Calculated properties

PBEsol run on ordered InAs0.6Sb0.4 (space group Cm, No. 8), V_In^0 (site 1 of 5), pure-element reservoirs, 30-atom supercell finished: formation energy = 2.04 eV
HSE06@PBE run on rock-salt YN (space group Fm-3m), (001) surface, 7.4 Å film finished: calculated band gap = 1.48 eV [expt.: bulk YN (Fm-3m): band gap 1.5 eV]
r2SCAN run on ScTaRu2Si2 (space group Pmn21), neutral Ta-on-Ru antisite (site 1 of 2), 24-atom cell finished: density of states within about 0.4 eV of the Fermi level = 0.514 states/eV per atom
r2SCAN run on WHfS2Te2 (space group P3m1), Bi substituting for Te (next to 3 W), 1 in 8 finished: density of states within about 0.4 eV of the Fermi level = 0.474 states/eV per atom
r2SCAN run on Ga4Al2N5P (space group P3m1, No. 156), V_Ga^0 (site 4 of 4), pure-element reservoirs, 36-atom supercell (remark: doubtful: it includes the strain energy of another functional's geometry) finished: formation energy = 6.16 eV
rigid-ion Morse (force field) run on BaSrO2 (space group P4/mmm), (110) surface, 13.6 Å film finished: surface energy = 0.53 J/m2
PBE+D3(BJ) run on Nb2Mo2Se6TeS (space group P3m1, No. 156) finished: density = 6.810 g/cm³, mean distance to the nearest neighbour = 2.554 Å, lattice constant a = 3.349 Å, lattice constant c = 25.39 Å, mean distance from Te to its 3 nearest neighbours = 2.775 Å, mean distance from S to its 3 nearest neighbours = 2.459 Å
PBEsol run on yttrium scandium nitride YSc4N5 (space group R-3m, No. 166), O_N (site 2 of 3), 1 in every 15 substituted (remark: doubtful) finished: substitution energy = -3.13 eV
SevenNet-0+D3(BJ) (machine-learned potential) run on strontium zirconium titanium oxide Sr4Zr3TiO12 (space group Im-3m, No. 229) finished: formation energy = -3.28 eV/atom
PBE run on Ni2GeNb (space group Pmmn, No. 59), (100) face, 6.0 Å thick film finished: mean distance to the nearest neighbour = 2.457 Å, distance between the film's outermost nuclei = 4.536 Å, shortest distance between two atoms = 2.385 Å
PBEsol run on CdMnBr3Cl, two-dimensional crystal finished: mean distance to the nearest neighbour = 2.628 Å, height between the outermost atoms = 3.135 Å, lattice constant a = 3.829 Å, lattice constant b = 6.703 Å, mean distance from Cl to its 3 nearest neighbours = 2.582 Å, mean distance from Br to its 3 nearest neighbours = 2.715 Å
PBEsol run on InAlAs2 (space group P3m1), (11-20) surface, 10.4 Å film finished: surface energy = 0.55 J/m2